DFT results

[rVV10] In2Bi2Se5 in P-3m1: cell parameter a = 4.252 Å, unit cell dimension c = 16.38 Å
[PBEsol+SOC] Rb2PuCl6 in P-3m1, Bi substituting for Pu, 16.7% Bi (remark: doubtful: the moment doesn't fit the electron count, so bands are partly filled on this k-mesh): total magnetic moment per cell = 17.33 μ_B, largest atomic spin magnetic moment = 3.720 μ_B, largest single-atom μ_orb (magnitude) = 2.919 μ_B